{"formula": "lithium copper titanium selenide (LiCu3TiSe4)", "sg": "P-43m, no. 215", "xc": "r²SCAN", "remark": "without LO-TO splitting", "top zone-centre optical mode [cm-1]": 346}
{"formula": "AuAgCu2 intermetallic", "sg": "I4/mmm, no. 139", "xc": "EAM (force field)", "remark": "without LO-TO splitting", "top zone-centre optical mode [cm-1]": 208}
{"formula": "RaSrSTe", "sg": "R3m, no. 160", "case": "cell parameters taken from BaSrSTe", "xc": "r²SCAN", "remark": "without LO-TO splitting", "top zone-centre optical mode [cm-1]": 189}
{"formula": "aluminum niobium oxide (AlNbO4)", "sg": "P2/c, no. 13", "xc": "PET-MAD-S 1.6 (machine-learned potential)", "remark": "without LO-TO splitting", "top zone-centre optical mode [cm-1]": 833}
{"formula": "TaTiCrRu intermetallic", "sg": "P4mm, no. 99", "xc": "MACE-MPA-0 (machine-learned potential)", "remark": "without LO-TO splitting", "top zone-centre optical mode [cm-1]": 276}
{"formula": "magnesium niobium selenide (Mg2Nb2Se7)", "sg": "C2/m, no. 12", "xc": "HSE06", "remark": "without LO-TO splitting", "top zone-centre optical mode [cm-1]": 314}
{"formula": "Ga6As5Sb", "sg": "P-4m2", "xc": "r²SCAN", "remark": "without LO-TO splitting", "top zone-centre optical mode [cm-1]": 276}
{"formula": "barium calcium tin telluride (Ba2CaSnTe4)", "sg": "P2/m, no. 10", "xc": "r²SCAN", "remark": "without LO-TO splitting", "top zone-centre optical mode [cm-1]": 168}